Simulation summary

binary-encounter-Bethe (BEB) theory on Hartree-Fock orbitals with an ωB97M-V threshold run on gaseous ZrCl3(NiPr2), name: trichloro(diisopropylamido)zirconium (remark: not checked against measurements) finished: electron-impact total ionization cross section (TICS) at 10 eV = 0.171 Å², electron-impact total ionization cross section (TICS) at 12 eV = 0.470 Å², electron-impact total ionization cross section (TICS) at 15 eV = 2.71 Å², electron-impact total ionization cross section (TICS) at 20 eV = 9.46 Å², electron-impact total ionization cross section (TICS) at 30 eV = 19.2 Å², electron-impact total ionization cross section (TICS) at 50 eV = 27.5 Å²